DFT results

[r2SCAN+rVV10] SrAg2SiS4 (I222): ρ_calc = 4.43 g/cc, energy above the lowest-energy combination of other phases = -14 meV per atom, cohesive energy of the solid = 4.20 eV per atom; vs lab value: SrAg2SiS4 (tetragonal, I-42m): density 4.379 g/cm³ (X-ray density)
[DFT (r2SCAN)] ordered ZnTe0.25S0.75 (P3m1): ρ_calc = 4.64 g/cc, cohesive energy of the solid = 2.93 eV per atom